First-principles data

* bare RuAl(110), surface Ru atom (bonded to 6 Al and 4 Ru, and to Cl of the adsorbate; 0.1 Å above the adsorbate-free surface's top heavy atom; one of 2 alike) beside reacted AlCl3 (split into AlCl2 (on Ru) and Cl (on Al and Ru)), coverage 1.00 per nm²: RPBE ΔSCF on r2SCAN+rVV10 geometries (remark: its lab check passed, but had no case like this; other products may be lower) Ru 3d5/2 relative binding energy (substrate line set to zero) -0.05 eV